First-principles data

Compound  Symmetry  Case  Functional  Formation energy [eV]
In2CS  P3m1  neutral sulfur monovacancy, vs. pure elements, 36 atoms/cell  GGA-PBEsol  2.39